Computed values

With r2SCAN, we obtain for tetragonal BaSrCl₄ (P4/mmm, no. 123) a bulk modulus of 35 GPa. With MACE-MPA-0 (machine-learned potential), we obtain for rhombohedral Rh₃Zn₂ (R3̄m, no. 166) a volume of 14.1 Å³ per atom. With r2SCAN, we obtain for tetragonal CO₂ (P4₂/mnm, no. 136) (initial structure: P41212) (remark: doubtful: it includes the strain energy of another functional's geometry) a formation energy of -1.35 eV per atom. Calculations on orthorhombic MgGeO₃ (Pnma, no. 62) (same cell size and shape as MgSiO₃) with r2SCAN yield a shear modulus (Hill average) of 171.6 GPa, a Young's modulus (Hill average) of 442.8 GPa, a Poisson's ratio (Hill average) of 0.291, a longitudinal speed of sound in a polycrystal of 9.897 km/s and a transverse speed of sound in a polycrystal of 5.376 km/s. Experiment gives unstrained MgGeO3 (ilmenite structure, R-3) a longitudinal speed of sound of 7.97 km/s (polycrystal) and a transverse speed of sound of 4.21 km/s (polycrystal). Calculations on MgVO3 (Cmcm) (-3% biaxial strain in the (010) plane, other dimensions held) with DSH yield a largest spin moment on one atom of 1.060 μB and a median energy of the optical transitions of 13.76 eV. Calculations on rhombohedral Ru₃Ir₂Co₂ (R3̄m, no. 166) with optB86b-vdW yield a magnetic moment of 0.42 μB per atom. With GAM, we obtain for trigonal Hg₃STe₂ (P3m1, no. 156) (same cell size and shape as Cd₃STe₂) a bulk modulus of 35 GPa. With PBEsol, we obtain for hexagonal ZrCr₆Ge₆ (P6/mmm, no. 191) (under uniaxial strain of -2.25% in the [0001] direction, other dimensions fixed) a density of states within about 0.4 eV of the Fermi level of 0.839 states/eV per atom, an energy relative to the unstrained cell of 9.623 meV/atom and a uniaxial stress, positive in tension of -10.25 GPa.